| Crystal | Symmetry | Method | Result |
|---|---|---|---|
| intermetallic CaZnGa₃ | I4̄m2 | DFT (PBEsol) | mean atomic volume 18.7 Å3/atom |
| C₂H₁₄F₄O₅SeZr | P1̄ | SevenNet-0+D3(BJ) (machine-learned potential) | K0 21 GPa |
| CoAuInSb | P2/m | MN12-SX | density of electronic states g(E) within roughly 0.2 eV on either side of the Fermi level 0.249 states/eV per atom |
| intermetallic Pd₂CuSn₄ | R3̄m | r2SCAN meta-GGA | density of electronic states g(E) within roughly 0.2 eV on either side of the Fermi level 0.351 states/eV per atom |